Crystal	Space group	System	Method	Remark	Surface formation energy [J m-2]	experiment
DyV2Fe10	Immm	(010) surface plane	r2SCAN	-	2.26	-
Sc3CuGa2	P-3m1	(01-12) surface plane	r2SCAN	-	1.42	-
Gd3GaO	Pnma	(100) surface plane	r2SCAN	-	1.02	-
La4O4S3	Amm2	(100) surface	r2SCAN	-	0.84	-
MgZnSn2Sb4	I-4	(211) surface plane	r2SCAN+rVV10	-	0.64	-
NdZnBi2	P4/nmm	(112) surface plane	r2SCAN+rVV10	-	0.55	-
Sc3Bi2Te	I4/mmm	(001) surface plane	r2SCAN	-	0.49	-
Na2HgGeTe4	I-4	(112) surface plane	r2SCAN	-	0.24	-
CsScW2O8	P-3m1	(0001) surface plane	r2SCAN	-	0.19	-
rock-salt InP	Fm-3m	(210) surface	r2SCAN	-	0.58	InP (F-43m): surface energy = 0.86 J/m² (single crystal, (110) face, indentation bend fracture)
Li5MoO5	C2/m	(22-3) surface	r2SCAN	-	0.65	-
Ba5SbI4	I4/m	(120) surface plane	r2SCAN	-	0.33	-
Ba2YbNbO6	Fm-3m	(311) surface plane	r2SCAN	may be polar	1.28	-
CuBe2GaTe4	I-4	(103) surface	r2SCAN+rVV10	-	0.65	-
Ti4MoRe5	P4/mmm	(210) surface plane	r2SCAN	-	3.34	-
Ca3SnTe4	R-3m	(01-18) surface plane	r2SCAN	-	0.30	-
YScB4	P6/mmm	(10-12) surface plane	r2SCAN	-	2.09	-
Zr2TlN MAX phase	-	(0001) surface plane	r2SCAN	-	1.71	-
Pd2InGa	P63/mmc	(10-10) surface	r2SCAN	-	1.27	-
MgCdZn2S4	I-4	(102) surface plane	r2SCAN	-	0.55	-
Ni2GaAl2	P-3m1	(01-11) surface plane, spin polarization neglected	PBEsol	-	1.68	-
Mo3MnB4	Pm	(11-2) surface plane	r2SCAN	-	2.68	-
Bi3O5	C2/m	(11-1) surface plane	r2SCAN	perhaps lowered by a distortion	0.37	-
MoPt	Pmma	(101) surface	r2SCAN	-	2.90	-
RbAuTe	P63/mmc	(11-23) surface	r2SCAN+rVV10	-	0.35	-
HgCd2	I4/mmm	(211) surface	r2SCAN	-	0.49	-
Ca4Al2Si2O11	C2	(100) surface plane	r2SCAN+rVV10	-	1.66	-
Ag2CuAsS4	Pc	(011) surface plane	r2SCAN+rVV10	-	0.34	-
BaBS3	P1	(111) surface plane	r2SCAN	may be polar	0.39	-
CsMo6Se7	R-3	(10-10) surface plane	r2SCAN	-	0.29	-
Na5GaGe2	P21/m	(110) surface plane	r2SCAN	-	0.37	-
Er5Ge3C	P63/mcm	(10-11) surface plane	r2SCAN	-	1.23	-